Simulation summary

## oxygen vacancy (V_O) in amorphous indium gallium zinc oxide with In:Ga:Zn = 3:1:2, 168-atom sample no. 6
r2SCAN + transition-state theory results
remark: a learned potential made the glass; not checked against measurements; corrected for the glass's own relaxation; a lower path may be missing
log10 of the effective defect diffusivity in cm²/s at 200 °C, Fermi level at the conduction band minimum, including trapping at charge 0: -15.0

## unsupported w-GaN(10-10) film (P6_3mc, 6 cation layers), 2×1 cell, with 2 HCl taken up on each face per 33 Å² cell
r2SCAN+rVV10 results
remark: not checked against measurements
⟨q_Bader⟩ of cations in cation layer 1 (surface layer = 1, average of both faces): 1.64 e
⟨q_Bader⟩ of cations in cation layer 2 (surface layer = 1, average of both faces): 1.62 e
⟨q_Bader⟩ of cations in cation layer 3 (surface layer = 1, average of both faces): 1.62 e